Compound  Space group  Case  Theory  Remark  Result
LuCuO2  R-3m, No. 166  Zr-on-Lu substitution, 1-in-7 replacement  DFT-r2SCAN  -  calculated widest gap near the Fermi level 2.296 eV; calculated gap between filled and empty levels 0.034 eV
RaPtBr3Cl3  Cm  -  DFT-HSE06  -  volume 31.8 Å³ per atom
(101) W2Mo5 surface  I4/mmm, No. 139  9.3 Å thick layer  DFT-r2SCAN  -  work function 3.85 eV
Hf2TiVO8  Pmmm, No. 47  neutral O monovacancy (next to 2 Hf and 1 V), pure-element reservoirs, 36-atom supercell  DFT-HSE06  doubtful: it includes the strain energy of another functional's geometry  formation energy 4.75 eV
RaCa2Sb2  P-3m1  S substituting for Sb, 1 in 12  TASK  -  net spin moment of the cell 1 μB; largest spin moment on one atom 0.025 μB
ordered Hf0.75Zr0.25SSe  P2/m, No. 10  neutral Zr self-interstitial, pure-element reservoirs, 24-atom supercell  HSE06+D3(BJ)  doubtful: it includes the strain energy of another functional's geometry  formation energy -1.62 eV
RhSb3Se6S2  C2/m, No. 12  -  HSE06+D3(BJ)  -  density of states within about 0.4 eV of the Fermi level 0.306 states/eV per atom
(110) CoAg3Zn4 surface  P4/mmm, No. 123  10.1 Å thick layer  MACE-MPA-0 (machine-learned potential)  -  surface energy 0.98 J/m²
Nb2Ti3C5  R-3m, No. 166  neutral N in an interstitial position, pure-element reservoirs, 40-atom supercell  r²SCAN+SOC  doubtful: it includes the strain energy of another functional's geometry  formation energy 3.46 eV
ordered Cd0.5Zn0.5Se  I-42d, No. 122  neutral Cd-on-Zn antisite, pure-element reservoirs, 32-atom supercell  TM  doubtful: it includes the strain energy of another functional's geometry  formation energy 0.17 eV
Sr2AsPF2  Pm, No. 6  -  optB88-vdW  doubtful: it includes the strain energy of another functional's geometry  energy of mixing from SrAsF and SrPF in the Cmcm structure 10.74 meV/atom
HfMo23Ge8  I-4m2, No. 119  -  r²SCAN+SOC  -  density of states within about 0.4 eV of the Fermi level 0.472 states/eV per atom
ordered Ba0.75Ca0.25  C2/m, No. 12  neutral Ca-on-Ba antisite (site 1 of 3), supercell of 32 atoms  DFT (LDA)  -  density of states within about 0.4 eV of the Fermi level 1.449 states/eV per atom
(100) Pd3Au surface  I4/mmm, No. 139  9.8 Å thick layer  DFT-r2SCAN  -  mean distance to the nearest neighbour 2.777 Å; distance between the film's outermost nuclei 7.974 Å; shortest distance between two atoms 2.767 Å
HfVS2Se2  Cm, No. 8  ultrathin sheet, 1-layer  r²SCAN+D3(BJ)  doubtful  work function 5.99 eV
(010) ordered Hf0.5Ti0.5Si0.5Ge0.5 surface  P21/m, No. 11  3.7 Å thick layer  DFT-PBEsol  -  calculated band gap 0.00 eV
Ti4VFe5  P4/mmm, No. 123  -  DFT-r2SCAN  doubtful  lattice constant a 2.992 Å; lattice constant c 14.91 Å; density 6.488 g/cm³; mean distance to the nearest neighbour 2.570 Å; shortest distance between two atoms 2.545 Å
CuGeNO  Pmc21  (010) surface, 13.5 Å film  PET-OMAD-S (machine-learned potential)  -  surface energy 1.42 J/m²
Ru4RhAl5  -  slab model of the (110) surface, ~9 Å slab cut parallel to {310} of the cubic parent structure, with Pt occupying the outermost Al sites  HSE12s+SOC  -  work function 4.61 eV
ordered Mg0.4Zn0.6Se0.8Te0.2  R3m, No. 160  -  r²SCAN+SOC  -  electron effective mass 0.15 electron masses
strontium zirconium oxide (SrZrO3)  Pnma, No. 62  S-on-O substitution (site 2 of 2), 1-in-24 replacement  DFT-HSE06  -  calculated widest gap near the Fermi level 4.604 eV; calculated gap between filled and empty levels 4.604 eV
Zr4N  Cmce  (110) surface, 5.6 Å film  DFT-PBEsol  -  work function 3.42 eV
(110) Ti3MoGa2 surface  P4/mmm, No. 123  4.5 Å thick layer  r²SCAN+SOC  -  surface energy 2.00 J/m²
HfTiN2  C2/m  (100) surface, 9.3 Å film  DFT-PBEsol  -  density of states within about 0.2 eV of the Fermi level 0.392 states/eV per atom